Computed values

Crystal	Symmetry	System	Theory	Result
NbCoSi	F-43m	+3% uniaxial strain along [111]	BEEF-vdW	calculated minimum direct band gap 1.039 eV
CaLa2Cu	No. 99	-	HSE06	mean density of states in a window of roughly ±0.2 eV centred on EF 0.929 states/eV per atom; average vF 2.876 10⁵ m/s
TaNiCo4	No. 216	-	MACE-MPA-0 (machine-learned potential)	modulus of rigidity (Hill average) 93.69 GPa; E_Hill 250.2 GPa; elastic constant C11 370.1 GPa; elastic constant C12 194.4 GPa; elastic constant C44 97.81 GPa; max. Γ phonon freq. (computed cell) 355.7 1/cm
Cs3RbBr4	Cmmm	+3% uniaxial strain along [001], other dimensions held	HSE06	calculated band-gap energy 5.35 eV